Calculated properties

| formula | symmetry | method | mixing energy relative to HfWO<sub>5</sub> and HfMoO<sub>5</sub> in the Pm structure [meV per atom] |
|---|---|---|---|
| Hf2MoWO10 | Pm | DFT-LDA | 0.328 |